formula, symmetry, functional, result
CaPdGa, P2_1/c, DFT-PBEsol, mean bond length between the Ga site and its 4 nearest neighbours 2.557 Å
Ti5Cu4Pt, P4/mmm, DFT-PBEsol, net spin moment 0.2 μ_B/atom